Calculated properties

amorphous SiO2 with 4.1 OH per nm², adsorbed product of the step O-H* + O-VO(OiPr)2* → (O)2VO(OiPr)* + iPrOH (earlier: VO(OiPr)3 binds at O-H and loses OiPr as iPrOH), coverage 0.69 per nm² by r2SCAN on r2SCAN+rVV10 geometries (remark: one small patch, and a learned potential made the glass; the surface is metastable, as it has a lower form; the product may have lower forms) → adsorbate-induced vacuum level shift relative to the adsorbate-free surface -0.29 eV
bare β-Si3N4(0001), intact adsorbed TaCl5, coverage 0.67 per nm² by r2SCAN on r2SCAN+rVV10 geometries (remark: the surface is metastable, as it has a lower form; partly dissociated, with a bond stretched by over 18%) → adsorbate-induced vacuum level shift relative to the adsorbate-free surface -0.45 eV
surface-hydroxylated (0001) α-Al2O3 (areal density of bridging OH = 15.3 nm⁻²), intact adsorbed AlH3(NEtMe2), θ = 0.73 nm⁻² by r2SCAN on r2SCAN+rVV10 geometries → adsorbate-induced vacuum level shift relative to the adsorbate-free surface -0.30 eV